Computed values

crystal; case; theory; remark; result
Nb-doped 2H-WSe2 (P63/mmc) with 3.12% of W sites substituted (5.0×10²⁰ cm⁻³); bulk layered host at its undoped r2SCAN+rVV10 lattice constants, regularly spaced neutral dopants, without spin-orbit effects; LAK on r²SCAN+rVV10 geometries; not checked against measurements; calculated EC − EV of the undoped host 1.201 eV
β-Ga2O3 (C2/m) with 8.33% Ce occupancy of the Ga sublattice (N_Ce = 3.2×10²¹ cm⁻³); ordered array of neutral impurities, 6 nearest-neighbor O, pure host's r2SCAN lattice, spin-orbit coupling neglected; HSE06 on r²SCAN geometries; not checked against measurements; "calculated EC − EV of the undoped host 4.151 eV; calculated occupied–unoccupied gap of the doped cell on the sampled k-grid 0.820 eV"
In2O3:Sc (Ia-3, 6.25% of In sites, [Sc] = 1.9×10²¹ cm⁻³); charge-neutral periodic doping, site bonded to 6 oxygen atoms, cell fixed to the undoped r2SCAN lattice, dopant site symmetry 2, no spin-orbit interaction; HSE06 on r²SCAN geometries; not checked against measurements; calculated EC − EV of the undoped host 2.587 eV
titanium-doped SnO2 (space group P42/mnm) with 6.25% of the tin substituted (1.7×10²¹ dopant atoms/cm³); periodic dopants in the neutral charge state, lattice vectors of the r2SCAN-relaxed undoped host, spin-orbit effects omitted; TASK on r²SCAN geometries; not checked against measurements; "calculated EC − EV of the undoped host 2.658 eV; calculated occupied–unoccupied gap of the doped cell on the sampled k-grid 2.824 eV"
B-substituted Si3Ge (P-4m2, 2.08% of Si atoms replaced, dopant density 7.5×10²⁰ cm⁻³); ordered alloy, periodic array of neutral dopants, site beside 4 Si, at the undoped r2SCAN lattice, site symmetry -42m, no spin-orbit coupling; TASK on r²SCAN geometries; not checked against measurements; calculated EC − EV of the undoped host 0.757 eV
Re-doped 2H-MoSe2 (P63/mmc) with 2% of Mo sites substituted (3.2×10²⁰ cm⁻³); bulk layered host at its undoped r2SCAN+rVV10 lattice constants, regularly spaced neutral dopants, without spin-orbit effects; TASK on r²SCAN+rVV10 geometries; not checked against measurements; calculated EC − EV of the undoped host 1.223 eV
R3m-phase InGaZnO4 doped on the Zn site at Ca/(Ca + Zn) = 25 at.% (3.1×10²¹ Ca atoms/cm³); crystal with separate Ga and Zn layers, neutral dopants in a periodic supercell, undoped r2SCAN lattice parameters, without SOC; r²SCAN; not checked against measurements; "calculated EC − EV of the undoped host 1.748 eV; calculated occupied–unoccupied gap of the doped cell on the sampled k-grid 2.157 eV"
In-site-doped In2O3 (Ia-3) with [Si]/([Si] + [In]) = 3.12% (9.5×10²⁰ cm⁻³); charge-neutral periodic doping, site bonded to 6 oxygen atoms, cell fixed to the undoped r2SCAN lattice, dopant site symmetry -3, no spin-orbit interaction; HSE06 on r²SCAN geometries; not checked against measurements; calculated EC − EV of the undoped host 2.587 eV